Calculated properties

## Ba3Sc2O5Te (space group P4/mmm, No. 123), at 600 kelvin
r²SCAN results
median vg of heat-carrying phonons along the direction of lowest κ: 1.8 km/s
τ_median of heat carriers along the axis of smallest κ: 9.0 ps